Calculated properties

| crystal | space group | method | theoretical electronic band gap [eV] |
|---|---|---|---|
| ZnHgSi2O6 | R3 | QSGW | 4.74 |